Q: What does AM05 give for the V_Sr^0 defect (8-fold site) in tetragonal Sr4Mg3Al (space group P4/mmm) (32-atom cell, chemical potentials of the pure elements) (remark: doubtful: it includes the strain energy of another functional's geometry)?
A: The formation energy is 1.84 eV.

Q: What does r2SCAN meta-GGA give for a neutral H interstitial in PtNi4 (space group I4/m) (30-atom cell, Ni-rich)?
A: The formation energy is 0.32 eV.